{"formula": "tetragonal Cd2PrSb", "sg": "#123", "xc": "r2SCAN+rVV10", "remark": "4f moments left out", "magnetic moment per atom [μB per atom]": 0.00}